Simulation summary

r2SCAN predicts that C at the O position neighboring N at the O position in HfO2 [Pca2_1] (global-minimum configuration found for each charge state) (remark: the supercell may bias an open shell's anisotropy; not checked against measurements) has a lowest principal elastic dipole moment at charge 0 (positive sign: defect expands the lattice) of -12.0 eV, a second-largest principal component of the elastic dipole tensor for charge state 0 (positive if the defect expands the lattice) of 7.4 eV and a largest eigenvalue of the defect force-dipole tensor at charge 0 (positive when the defect expands the lattice) of 18.2 eV.
HSE06 on r²SCAN geometries predicts that an extra Rh atom in amorphous As2Se3 (charge 0, mean over cells' lowest sites) (remark: not checked against measurements; a learned potential made the glass; the guest binds to a flaw of the glass in some cells) has a solution energy relative to an isolated Rh atom of -5.01 eV.
r²SCAN+rVV10 gives the reaction Si-H + HBr → Si-Br + H2 of one molecule with one Si-H bond in hydrogenated amorphous SiCN with 21 atomic percent hydrogen (simulated as Si46N32C26H28) (at one 1.49 Å bond picked for a low transition state, with the attacked Si bonded to 1 H and 3 C, and the leaving H to 1 Si, in the product) (remark: the glass is a bond-switching model) an attacked-Si Bader charge of 2.67 e and an AIM charge on the bromine atom from the reactant molecule of -0.70 e.
optB88-vdW//rev-vdW-DF2 predicts that Rh(acac)3 adsorbed on Rh(111) precovered with 3.2 C2H5 per nm² (1.57 nm² cell, acac: acetylacetonate) (remark: the same calculation in rev-vdW-DF2 missed its lab check on clean surfaces) has an adsorption energy E_ads (negative = bound) of -1.87 eV and an adsorption energy relative to that on the clean surface (positive = destabilized) of 0.65 eV.
PBEsol ΔSCF on r²SCAN+rVV10 geometries predicts that a C atom (bonded to 3 H and C; one of 4 alike) of intact adsorbed Si(OEt)4 on dehydrated amorphous SiO2 with strained, exposed Si sites and 1.4 free OH/nm² (adsorption density 0.69 nm⁻²) (remark: not checked against measurements; one small patch, and a learned potential made the glass; the surface is metastable, as it has a lower form; at best metastable, as a reacted form is lower) has a C 1s CLS referenced to C bonded to 3 H and C in the free Si(OEt)4 molecule of 0.50 eV.
r2SCAN predicts that sigma-9 (114)[1-10] symmetric tilt grain boundary in bcc W containing Re (one solute per 0.85 nm² of boundary area) (remark: only its sign was checked against measurements) has a Δ(2γ_int) per solute atom in the Rice-Wang model, solute at its most stable site on either fracture surface (negative = embrittling) of 0.34 eV and a segregation-induced change in ideal work of fracture per unit area, solute at its most stable site on either fracture surface of 0.06 J m-2.
ωB97X-D3(BJ) gives the formation of RuH(CH2CHCHCH2)(SiHCl2)(CO)2 from Ru(CH2CHCHCH2)(CO)2 and SiH2Cl2 by gas-phase oxidative addition (remark: a species has a lower, rearranged form; the bond is only partly broken in the product) a d(Si–H) of the broken bond in the product of 1.96 Å, a Si–H Mayer bond order in the product (broken bond) of 0.28 and a Mayer bond order of the product's new ruthenium–hydrogen bond of 0.62.
RPBE//rev-vdW-DF2 predicts that the reaction Ir(MeCp)(cod)* → Ir(cod)* + (MeCp)* on Ir(111) precovered with 5.6 CO per nm² (1.61 nm² cell, cod: 1,5-cyclooctadiene) (remark: DFT didn't follow the whole path; the reactant is unbound in this method, so this means little) has an intrinsic activation energy of the surface step, from the adsorbed reactant of 1.91 eV.